Simulation summary

HSE06 on r2SCAN geometries gives an O atom (bonded to 3 Ga; 2.74 Å from the defect) at interstitial H (charge +1; as a hydroxyl; nearest metals Ga at 2.3 Å, Ga at 2.4 Å, Ga at 2.7 Å, Ga at 2.9 Å and Ga at 3.1 Å) in a-GaZnO (Ga:Zn = 5:1) (remark: such values missed their lab check; a learned potential made the glass) a quadrupole coupling C_Q of ¹⁷O of 5.46 MHz.
HSE06 on r2SCAN geometries gives an O atom (bonded to 4 In at 2.07 to 2.21 Å) in a-InGaO (In:Ga = 1:1) (defect-free quenched configuration #7) (remark: such values missed their lab check; a learned potential made the glass) a quadrupole coupling C_Q of ¹⁷O of 1.90 MHz.
DFT (r2SCAN) predicts that an O atom (bonded to 2 Ga and 1 Zn at 1.85 to 1.96 Å) in amorphous In-Ga-Zn-O (In:Ga:Zn = 1:3:6) (defect-free quenched configuration #5) (remark: such values missed their lab check; a learned potential made the glass) has a quadrupole coupling C_Q of ¹⁷O of 4.54 MHz and a field-gradient asymmetry η of 0.53.
HSE06 on r2SCAN geometries gives an O atom (bonded to 1 In, 1 Ga and 2 Zn; 2.62 Å from the defect) at interstitial H (charge -1; as H on metal; nearest metals Zn at 1.6 Å, Zn at 1.7 Å, Zn at 2.8 Å, Zn at 2.8 Å and Ga at 3.0 Å) in amorphous In-Ga-Zn-O (In:Ga:Zn = 2:1:3) (remark: such values missed their lab check; a learned potential made the glass; usually not the lowest form at this charge) a quadrupole coupling C_Q of ¹⁷O of 2.01 MHz.
HSE06 on r2SCAN geometries predicts that an O atom (neighbours Zn at 1.89 Å (which has 5 O), Zn at 1.98 Å (2 O), Zn at 2.01 Å (5 O), In at 2.16 Å (6 O); 3.8 Å from the defect) at an O vacancy holding one H (charge -1; as H on metal; the missing O was bonded to 5 Zn; nearest metals Zn at 1.8 Å, Zn at 1.9 Å, Zn at 2.1 Å, Zn at 2.2 Å and Zn at 2.3 Å) in amorphous In-Zn oxide (In:Zn = 1:2) (remark: such values missed their lab check; a learned potential made the glass; it may ionize in a larger cell; metals trap two of the electrons, and in HSE06 such forms are almost never as stable as charge +1) has a quadrupole coupling C_Q of ¹⁷O of -1.56 MHz and a field-gradient asymmetry η of 0.48.
HSE06 on r2SCAN geometries predicts that an O atom (bonded to 1 Ga and 2 Zn; 3.15 Å from the defect) at an O vacancy holding one H (charge +1; as H on metal; the missing O was bonded to 2 In and 2 Zn; nearest metals Zn at 1.9 Å, Zn at 1.9 Å, In at 2.1 Å, In at 2.5 Å and Zn at 3.7 Å) in amorphous In-Ga-Zn-O (In:Ga:Zn = 3:1:1) (remark: such values missed their lab check; a learned potential made the glass) has a quadrupole coupling C_Q of ¹⁷O of 5.41 MHz.
LAK on r2SCAN geometries gives an O atom (bonded to 3 In and 1 Zn; to 4 In and 1 Zn without the defect; 3.11 Å from the defect) at an O vacancy holding two H (charge +2; as one H on metal and a hydroxyl; the missing O was bonded to 2 In, 1 Ga and 1 Zn; nearest metals Zn at 1.8 Å, Ga at 1.9 Å, In at 2.8 Å, In at 2.8 Å and In at 3.2 Å) in amorphous In-Ga-Zn oxide (In:Ga:Zn = 3:2:1) (remark: such values missed their lab check; a learned potential made the glass) a quadrupole coupling C_Q of ¹⁷O of -1.82 MHz.
DFT (r2SCAN) gives an O atom (bonded to 3 In and 1 Zn; 3.91 Å from the defect) at an O vacancy (charge +2; the missing O was bonded to 2 In and 1 Zn; nearest metals In at 2.1 Å, Zn at 2.4 Å, In at 3.0 Å, Zn at 3.0 Å and In at 3.2 Å) in a-InZnO (In:Zn = 2:1) (remark: such values missed their lab check; a learned potential made the glass; includes a lasting rearrangement of the glass) a quadrupole coupling C_Q of ¹⁷O of 1.96 MHz and a field-gradient asymmetry η of 0.39.
HSE06 on r2SCAN geometries predicts that an O atom (bonded to 3 Ga; 2.99 Å from the defect) at an O vacancy holding one H (charge +1; as H on metal; the missing O was bonded to 3 Ga; nearest metals Ga at 1.9 Å, Ga at 2.3 Å, Ga at 2.7 Å, Ga at 2.9 Å and Ga at 2.9 Å) in a-InGaO (In:Ga = 1:2) (remark: such values missed their lab check; a learned potential made the glass) has a quadrupole coupling C_Q of ¹⁷O of 6.70 MHz.
DFT (r2SCAN) gives an O atom (bonded to 3 In and 1 Ga at 1.85 to 2.38 Å) in amorphous In-Ga-Zn-O (In:Ga:Zn = 10:1:1) (defect-free quenched configuration #5) (remark: such values missed their lab check; a learned potential made the glass) a quadrupole coupling C_Q of ¹⁷O of -3.80 MHz and a field-gradient asymmetry η of 0.69.
HSE06 on r2SCAN geometries gives an O atom (bonded to 3 In and 1 Ga; 3.50 Å from the defect) at an O vacancy (charge 0; the missing O was bonded to 3 In; nearest metals In at 1.6 Å, In at 1.8 Å, In at 2.3 Å, Ga at 3.6 Å and In at 3.8 Å) in a-InGaO (In:Ga = 3:1) (remark: such values missed their lab check; a learned potential made the glass) a quadrupole coupling C_Q of ¹⁷O of 3.17 MHz.
LAK on r2SCAN geometries predicts that an O atom (bonded to 2 Ga and 1 Zn; 2.63 Å from the defect) at an O vacancy holding two H (charge 0; as two H on metals; the missing O was bonded to 2 Ga and 1 Zn; nearest metals Ga at 1.7 Å, Zn at 2.6 Å, Ga at 2.6 Å, Ga at 3.1 Å and Ga at 3.1 Å) in amorphous In-Ga-Zn-O (In:Ga:Zn = 1:2:1) (remark: such values missed their lab check; a learned potential made the glass; includes a lasting rearrangement of the glass) has a quadrupole coupling C_Q of ¹⁷O of 5.26 MHz.
LAK on r2SCAN geometries predicts that an O atom (of a hydroxyl; neighbours Ga at 1.97 Å (which has 5 O), In at 2.15 Å (6 O), Zn at 2.21 Å (5 O); H at 0.997 Å; 1.0 Å from the defect) at interstitial H (charge +1; as a hydroxyl; nearest metals Zn at 2.5 Å, Ga at 2.6 Å, In at 2.6 Å, Ga at 2.8 Å and Ga at 2.8 Å) in amorphous In-Ga-Zn oxide (In:Ga:Zn = 1:4:1) (remark: such values missed their lab check; a learned potential made the glass; includes a lasting rearrangement of the glass) has a quadrupole coupling C_Q of ¹⁷O of -5.15 MHz and a field-gradient asymmetry η of 0.74.
DFT (r2SCAN) predicts that an O atom (bonded to 1 Ga and 3 Zn; 2.57 Å from the defect) at an O vacancy with one H 2.5 Å away (charge -1; as H on metal; the missing O was bonded to 1 Ga and 3 Zn; the metals nearest to the vacant site are Ga at 1.6 Å, Zn at 1.6 Å, Zn at 1.7 Å, Zn at 2.5 Å and Ga at 3.2 Å) in a-GaZnO (Ga:Zn = 1:5) (remark: such values missed their lab check; a learned potential made the glass; metals trap two of the electrons, and in HSE06 such forms are almost never as stable as charge +1) has a quadrupole coupling C_Q of ¹⁷O of 4.51 MHz and a field-gradient asymmetry η of 0.32.
DFT (r2SCAN) gives an O atom (bonded to 3 In; 3.87 Å from the defect) at an O vacancy (charge +2; the missing O was bonded to 2 In and 1 Ga; nearest metals Ga at 2.6 Å, In at 2.6 Å, In at 2.8 Å, In at 3.2 Å and In at 3.4 Å) in a-InGaO (In:Ga = 2:1) (remark: such values missed their lab check; a learned potential made the glass; includes a lasting rearrangement of the glass) a quadrupole coupling C_Q of ¹⁷O of 6.13 MHz and a field-gradient asymmetry η of 0.28.
DFT (r2SCAN) predicts that an O atom (bonded to 3 Ga at 1.82 to 2.03 Å) in a-GaZnO (Ga:Zn = 2:1) (defect-free quenched configuration #3) (remark: such values missed their lab check; a learned potential made the glass; the sign means little, as η is near 1) has a quadrupole coupling C_Q of ¹⁷O of 3.75 MHz and a field-gradient asymmetry η of 0.96.